Simulation summary

orthorhombic rhodium copper boride (Rh4Cu2B3) in Amm2, V_Rh (q = 0) (site 2 of 4), 36-atom host supercell, chemical potentials taken from the elemental phases by DFT-r2SCAN -> defect formation enthalpy ΔH_f 2.55 eV
Y-Ir compound Y5Ir2, (001)-oriented film, ~7 Å thick, outermost Ir replaced by Cu by DFT-PBEsol -> N(E) within ~0.2 eV of E_F 1.262 states/eV per atom
orthorhombic zinc chromium aluminum sulfide (ZnCrAlS4) in Imma by DFT-r2SCAN -> maximum local spin moment 2.872 μ_B
Fe2PtNi2 in P4mm by MACE-MPA-0 (machine-learned potential) -> heat of formation -0.05 eV atom⁻¹
trigonal Al3BN2P2 in P3m1, H_i (q = 0), 32-atom host supercell, chemical potentials taken from the elemental phases by DFT-r2SCAN -> defect formation enthalpy ΔH_f 0.67 eV
orthorhombic W-Co-Pt compound WCoPt2 in Cmcm by DFT-r2SCAN -> reflectance at 589 nm 58.70 %, refractive index at 589 nm 4.553, imaginary refractive index (589 nm) 3.642, refractive index at 193 nm 1.447, imaginary refractive index (193 nm) 2.266
tetragonal Pd-In-Ga compound Pd2InGa in P4/mmm by PET-MAD-S 1.6 (machine-learned potential) -> C44 49.90 GPa, Poisson's ratio (Hill) 0.385, polycrystalline longitudinal sound velocity 3.984 km s⁻¹, S-wave velocity of the polycrystalline material 1.723 km s⁻¹, elastic-constant Debye temperature T_D 230.0 K
Y2RhAl4Ge2 in I4/mmm by N12 -> N(E) within ~0.2 eV of E_F 0.295 states/eV per atom